DFT results

Compound & Symmetry & System & Theory & Remark & Result & experiment \\
\hline
MnBi2Te4 & - & Sn substituting for Bi in a sheet, 25% Sn & LAK & doubtful: the moment doesn't fit the electron count, so bands are partly filled on this k-mesh & net spin moment of the cell 9.227 μB; largest spin moment on one atom 4.360 μB & - \\
HgSnCO (11-20) surface & #160 & film 3.6 angstroms in thickness & PBE & - & electron affinity 4.50 eV & - \\
awaruite (Ni$_3$Fe) & - & neutral interstitial H, 32 atoms/cell & PBE & - & largest shift of a host atom 0.030 Å & - \\
Fe$_3$CoPdNi & #38 & - & r2SCAN+rVV10 & - & density of states within about 0.2 eV of the Fermi level 0.737 states/eV per atom; spin polarisation near the Fermi level -65.86 %; largest spin moment on one atom 2.967 μB & - \\
ZrSnS$_2$TeSe & - & free-standing 2D crystal & r2SCAN & doubtful & density of states within about 0.4 eV of the Fermi level 0.185 states/eV per atom & - \\
TaRuCoAl & P4mm & (110) surface, 6.6 Å film & revPBE & doubtful & density of states within about 0.2 eV of the Fermi level 0.521 states/eV per atom & - \\
ScZr$_2$C$_3$ (001) surface & #139 & film 20.8 angstroms in thickness & LDA & - & calculated band gap 0.00 eV & - \\
Lu$_3$InN$_4$ & #12 & neutral N interstitial, 32 atoms/cell & PBEsol & - & net spin moment of the cell 1 μB; largest spin moment on one atom 0.151 μB & - \\
RuNiSi2 & P21 & (100) surface, 4.6 Å film & WC & - & calculated band gap 0.00 eV & - \\
GeSi$_3$C$_3$Sn (11-20) surface & #156 & film 6.8 angstroms in thickness & PBE & - & ionization energy 4.56 eV & - \\
ordered Ta$_{0.5}$Nb$_{0.5}$C & #123 & - & AM05 & - & density of states within about 0.4 eV of the Fermi level 0.333 states/eV per atom; energy of mixing from TaC and NbC in the Fm-3m structure -2.110 meV/atom & - \\
Mn2NiAu & P4/mmm & (110) surface, 8.3 Å film & PBE & - & calculated band gap 0.00 eV & - \\
skippenite (Bi$_2$Se$_2$Te) & #166 & free-standing 2D crystal, 3 monolayers & LDA (VWN) & - & hole mass (harmonic mean over directions) 0.505 m_e & - \\
PtNiGe (100) surface & #59 & film 5.6 angstroms in thickness & PBEsol & - & surface energy 1.46 J/m² & - \\
monoclinic NaOH & P21/m & (010) surface, 11.8 Å film & PBEsol & - & surface energy 0.41 J/m² & - \\
anti-NiAs-type NbN & - & neutral N interstitial, 36-atom simulation cell, Nb-rich chemical potentials & WC & doubtful: it includes the strain energy of another functional's geometry & formation energy 6.73 eV & - \\
LiGaC & #216 & - & rev-vdW-DF2 & - & volume 10.3 Å³ per atom & - \\
MgZn$_2$Te$_3$ & #156 & La at the Mg position, on 1 of 4 sublattice sites & r2SCAN & - & lattice constant a 4.439 Å; lattice constant c 11.04 Å; mean distance from the doped site to its 4 nearest neighbours 3.071 Å; change in volume per atom 3.896 % & - \\
Sc$_6$InAlN$_8$ & #47 & neutral vacant Sc site (site 3 of 3), vs. pure elements, 32 atoms/cell & PBE & - & formation energy 8.57 eV & - \\
tetragonal MgH$_2$ (001) surface & - & film 9.0 angstroms in thickness & r2SCAN & - & surface energy 0.79 J/m² & - \\
In$_2$GaAl$_2$As$_5$ (11-20) surface & #160 & film 6.2 angstroms in thickness & PBEsol & - & surface energy 0.68 J/m² & - \\
C54 TiSi2 & Fddd & (001) surface, 10.7 Å film & r2SCAN & - & work function 3.73 eV & TiSi2 (Fddd): work function = 3.95 eV \\
Co$_2$B & #140 & C at the B position, on 1 of 8 sublattice sites & PET-OMat-S (machine-learned potential) & - & substitution energy 1.94 eV & - \\
Zr5C2N3 & C2/m & (100) surface, 14.6 Å film & PET-MAD-S 1.6 (machine-learned potential) & - & surface energy 2.04 J/m² & - \\
ScTaO$_4$ & #4 & - & PBE & - & calculated band gap 3.18 eV & - \\
Pt$_3$S$_2$Se$_4$ & #156 & neutral vacant S site (site 2 of 2), vs. pure elements, 36 atoms/cell & LDA & doubtful: it includes the strain energy of another functional's geometry & formation energy 2.22 eV & - \\
ordered Sn$_{0.5}$Si$_{0.5}$O$_2$ & #20 & - & PBEsol & - & lattice constant a 7.208 Å; lattice constant b 7.238 Å; lattice constant c 7.474 Å & - \\
YGa$_2$ & #191 & neutral vacant Ga site, 24 atoms/cell & RPBE & - & density of states within about 0.4 eV of the Fermi level 0.508 states/eV per atom & - \\
ordered W$_{0.5}$Mo$_{0.5}$N & #156 & Ta at the Mo position (site 1 of 2), Ta doping level: 12.5% & PBEsol & - & lattice constant a 2.840 Å; lattice constant c 11.43 Å; mean distance from the doped site to its 6 nearest neighbours 2.151 Å; change in volume per atom 0.468 % & - \\
Y$_2$C$_2$IBr & - & Cl at the Br position in a sheet, on 1 of 4 sublattice sites & r2SCAN & - & density of states within about 0.4 eV of the Fermi level 0.248 states/eV per atom & - \\
CuIn$_2$ (010) surface & #12 & film 5.3 angstroms in thickness & LDA & - & work function 4.28 eV & - \\
Ta$_2$V$_3$Mn & #166 & neutral Mn-on-Ta antisite defect, vs. pure elements, 24 atoms/cell & PET-OMat-S (machine-learned potential) & - & formation energy 1.33 eV & - \\